Computed values

TiTaCo2Si2 (Pmn21, No. 31), +0.5% strain applied along the [001] axis; MACE-MPA-0 (machine-learned potential); E_strained − E_unstrained 0.255 meV/atom; σ (uniaxial, tension positive) 1.231 GPa